## wurtzite AlN (P63mc), Ge on Al's site next to Ti on Al's site, charge -2
DFT-r2SCAN results
mean Bader charge on 2 Al atoms at 3.4 Å from the defect centre: 2.41 e
Q_N (Bader, single atom at r = 3.5 Å from the defect centre): -2.31 e
Q_Al (Bader, single atom at r = 3.7 Å from the defect centre): 2.44 e
mean Bader charge on 2 N atoms at 4.2 Å from the defect centre: -2.41 e